Simulation summary

Within r2SCAN, Sc incorporated on the Al site (Sc_Al) in a-Zr2Al2O7 (mean over sites) (remark: the same calculation in HSE06 failed its lab check; a learned potential made the glass) is found to have a (0/+) CTL above the VBM of 0.12 eV and an acceptor ionization energy (-/0) of 3.84 eV.
WNbB metallic glass (atomic ratio W:Nb:B = 57:12:31) was studied in r2SCAN (remark: a learned potential made the glass), where its material density equals 14.8 g cm⁻³.
a-Si–O–Na (27.2 at.% Si, 60.5 at.% O and 12.3 at.% Na) was studied in r2SCAN+rVV10 (remark: a learned potential made the glass), where its optical relative permittivity ε_opt equals 2.21 and its relative permittivity εr (static) equals 5.23.
Within r2SCAN+rVV10, a-GeAsTeSe (atomic ratio Ge:As:Te:Se = 27:24:20:29) (remark: a learned potential made the glass) is found to have a material density of 4.839 g cm⁻³, a Young's modulus E of 23.947 GPa, an average coordination number Z of 2.790, a mean bond distance of 2.501 Å and a formation energy E_f of -0.033 eV atom⁻¹.
a-Ti–Sc–Si–O (20.9 at.% Ti, 9.1 at.% Sc, 4.9 at.% Si and 65.2 at.% O) was studied in r2SCAN with HSE06's shift (remark: a learned potential made the glass), where its calculated optical band gap (Tauc) equals 4.343 eV and its n at 633 nm equals 2.166.
a-In–Sn–Si–O (14.3 at.% In, 11.1 at.% Sn, 10.4 at.% Si and 64.3 at.% O) was studied in r2SCAN+rVV10 (remark: a learned potential made the glass), where its material density equals 5.543 g cm⁻³, its Young's modulus E equals 108.611 GPa, its mean cationic coordination number ⟨CN⟩ equals 5.251, its mean bond distance equals 2.008 Å and its formation energy E_f equals -2.121 eV atom⁻¹.
a-Hf–Mg–Nb–Al–O (22.7 at.% Hf, 6.7 at.% Mg, 3.5 at.% Nb, 2.5 at.% Al and 64.6 at.% O) was studied in r2SCAN+rVV10 (remark: a learned potential made the glass), where its ⟨Z*⟩ of Al equals 3.06 e, its ⟨Z*⟩ of Hf equals 4.96 e, its ⟨Z*⟩ of Mg equals 2.21 e, its ⟨Z*⟩ of Nb equals 5.66 e and its ⟨Z*⟩ of O equals -2.40 e.
a-GeTe (atomic ratio Ge:Te = 21:79) was studied in r2SCAN+rVV10 (remark: a learned potential made the glass), where its isochoric specific heat capacity from harmonic phonons at 500 K equals 0.213 J/(g K) and its isochoric specific heat capacity from harmonic phonons at 600 K equals 0.213 J/(g K).